Calculated properties

We ran r2SCAN+rVV10 and r2SCAN on KAl2(PO4)2(OH)·4H2O (Pba2) and found that its maximum longitudinal piezoelectric coefficient e33* is 0.90 C/m², its effective d33 along the optimum direction is 10.8 pC/N, its maximum shear piezoelectric coefficient d is 23.9 pC/N, its magnitude of the piezoelectric charge constant under hydrostatic pressure is 7.9 pC/N, its piezoelectric voltage constant g33 maximized over crystal orientation is 175 mV m/N and its largest electromechanical coupling k_t² is 13.2 %.

When ScAs3O9 (Cc) is calculated with r2SCAN, the maximum longitudinal piezoelectric coefficient e33* is 0.20 C/m², the effective d33 along the optimum direction is 3.3 pC/N, the maximum shear piezoelectric coefficient d is 6.3 pC/N, the magnitude of the piezoelectric charge constant under hydrostatic pressure is 2.6 pC/N, the piezoelectric voltage constant g33 maximized over crystal orientation is 49.3 mV m/N and the largest electromechanical coupling k_t² is 0.7 %.

When Ga2Te2Se (Cc) is calculated with r2SCAN+rVV10 and r2SCAN, the maximum longitudinal piezoelectric coefficient e33* is 0.19 C/m², the effective d33 along the optimum direction is 2.9 pC/N, the maximum shear piezoelectric coefficient d is 5.2 pC/N, the magnitude of the piezoelectric charge constant under hydrostatic pressure is 3.5 pC/N, the piezoelectric voltage constant g33 maximized over crystal orientation is 22.8 mV m/N and the largest electromechanical coupling k_t² is 0.3 %.

We ran PBEsol+U on EuHgSnS4 (europium mercury tin sulfide) (Ama2) and found that its maximum longitudinal piezoelectric coefficient e33* is 0.33 C/m², its effective d33 along the optimum direction is 6.6 pC/N, its maximum shear piezoelectric coefficient d is 10.5 pC/N, its magnitude of the piezoelectric charge constant under hydrostatic pressure is 4.8 pC/N, its piezoelectric voltage constant g33 maximized over crystal orientation is 46.6 mV m/N and its largest electromechanical coupling k_t² is 1.1 %.

When Nb2Ba4TeO12 (R3m) is calculated with r2SCAN, the maximum longitudinal piezoelectric coefficient e33* is 1.83 C/m², the effective d33 along the optimum direction is 20.9 pC/N, the maximum shear piezoelectric coefficient d is 40.6 pC/N, the magnitude of the piezoelectric charge constant under hydrostatic pressure is 6.0 pC/N, the piezoelectric voltage constant g33 maximized over crystal orientation is 68.2 mV m/N and the largest electromechanical coupling k_t² is 7.4 %.

When BiCa2Ba2SbS (I4mm) is calculated with r2SCAN+rVV10 and r2SCAN, the maximum longitudinal piezoelectric coefficient e33* is 0.06 C/m², the effective d33 along the optimum direction is 0.8 pC/N, the maximum shear piezoelectric coefficient d is 0.6 pC/N, the magnitude of the piezoelectric charge constant under hydrostatic pressure is 0.6 pC/N, the piezoelectric voltage constant g33 maximized over crystal orientation is 5.4 mV m/N and the largest electromechanical coupling k_t² is 0.0 %.

When chalcopyrite SnBeN2 is calculated with r2SCAN, the maximum longitudinal piezoelectric coefficient e33* is 0.20 C/m², the effective d33 along the optimum direction is 0.7 pC/N, the maximum shear piezoelectric coefficient d is 3.0 pC/N, the magnitude of the piezoelectric charge constant under hydrostatic pressure is 0.0 pC/N, the piezoelectric voltage constant g33 maximized over crystal orientation is 7.0 mV m/N and the largest electromechanical coupling k_t² is 0.1 %.

We ran r2SCAN+rVV10 and r2SCAN on Th3Bi4 intermetallic (I-43d) and found that its maximum longitudinal piezoelectric coefficient e33* is 0.33 C/m², its effective d33 along the optimum direction is 4.4 pC/N, its maximum shear piezoelectric coefficient d is 7.6 pC/N, its magnitude of the piezoelectric charge constant under hydrostatic pressure is 0.0 pC/N, its piezoelectric voltage constant g33 maximized over crystal orientation is 12.7 mV m/N and its largest electromechanical coupling k_t² is 0.2 %.

When Ca2MgAs2 (Cmc21) is calculated with r2SCAN+rVV10 and r2SCAN, the maximum longitudinal piezoelectric coefficient e33* is 0.52 C/m², the effective d33 along the optimum direction is 14.3 pC/N, the maximum shear piezoelectric coefficient d is 20.1 pC/N, the magnitude of the piezoelectric charge constant under hydrostatic pressure is 4.9 pC/N, the piezoelectric voltage constant g33 maximized over crystal orientation is 98.8 mV m/N and the largest electromechanical coupling k_t² is 3.4 %.

When ScIn2CrO6 (R3) is calculated with r2SCAN+U and HSE06, the maximum longitudinal piezoelectric coefficient e33* is 1.09 C/m², the effective d33 along the optimum direction is 5.8 pC/N, the maximum shear piezoelectric coefficient d is 5.7 pC/N, the magnitude of the piezoelectric charge constant under hydrostatic pressure is 3.0 pC/N, the piezoelectric voltage constant g33 maximized over crystal orientation is 39.9 mV m/N and the largest electromechanical coupling k_t² is 3.3 %.

When Sn2ZnCdCu4S8 (P-42m) is calculated with r2SCAN, the maximum longitudinal piezoelectric coefficient e33* is 0.26 C/m², the effective d33 along the optimum direction is 3.3 pC/N, the maximum shear piezoelectric coefficient d is 7.1 pC/N, the magnitude of the piezoelectric charge constant under hydrostatic pressure is 0.0 pC/N, the piezoelectric voltage constant g33 maximized over crystal orientation is 29.8 mV m/N and the largest electromechanical coupling k_t² is 0.5 %.

We ran r2SCAN on AgZn2AlO4 (I-42m) and found that its maximum longitudinal piezoelectric coefficient e33* is 0.68 C/m², its effective d33 along the optimum direction is 7.4 pC/N, its maximum shear piezoelectric coefficient d is 13.9 pC/N, its magnitude of the piezoelectric charge constant under hydrostatic pressure is 0.0 pC/N, its piezoelectric voltage constant g33 maximized over crystal orientation is 86.1 mV m/N and its largest electromechanical coupling k_t² is 2.8 %.

When betaI-CoLi2SiO4 is calculated with r2SCAN+U and HSE06, the maximum longitudinal piezoelectric coefficient e33* is 0.90 C/m², the effective d33 along the optimum direction is 8.2 pC/N, the maximum shear piezoelectric coefficient d is 10.6 pC/N, the magnitude of the piezoelectric charge constant under hydrostatic pressure is 0.9 pC/N, the piezoelectric voltage constant g33 maximized over crystal orientation is 118 mV m/N and the largest electromechanical coupling k_t² is 7.7 %.

When HgAg2SiTe3Se (Cm) is calculated with r2SCAN+rVV10 and r2SCAN, the maximum longitudinal piezoelectric coefficient e33* is 0.76 C/m², the effective d33 along the optimum direction is 51.8 pC/N, the maximum shear piezoelectric coefficient d is 73.1 pC/N, the magnitude of the piezoelectric charge constant under hydrostatic pressure is 6.2 pC/N, the piezoelectric voltage constant g33 maximized over crystal orientation is 320 mV m/N and the largest electromechanical coupling k_t² is 9.8 %.

We ran r2SCAN on laffittite (HgAgAsS3) and found that its maximum longitudinal piezoelectric coefficient e33* is 0.49 C/m², its effective d33 along the optimum direction is 14.4 pC/N, its maximum shear piezoelectric coefficient d is 32.4 pC/N, its magnitude of the piezoelectric charge constant under hydrostatic pressure is 4.0 pC/N, its piezoelectric voltage constant g33 maximized over crystal orientation is 71.7 mV m/N and its largest electromechanical coupling k_t² is 2.1 %.

When SrZrO3 (strontium zirconium oxide) (P4mm) is calculated with r2SCAN, the maximum longitudinal piezoelectric coefficient e33* is 6.09 C/m², the magnitude of the piezoelectric charge constant under hydrostatic pressure is 14.9 pC/N, the piezoelectric voltage constant g33 maximized over crystal orientation is 57.4 mV m/N, the largest electromechanical coupling k_t² is 27.9 % and the maximum thickness-shear electromechanical coupling coefficient k² is 35.2 %.